Formula  Space group  Functional  Remark  Result
RbMgHfF7  Cmcm, #63  r²SCAN  -  density 4.97 g/cm³; cohesive energy 5.34 eV/atom
brannerite-type manganese metavanadate  -  r2SCAN+U  the magnetic order is undecided  largest atomic moment 4.10 μB; magnetisation 0.57 T; lead of parallel spins over the best other order 0.0 meV per magnetic atom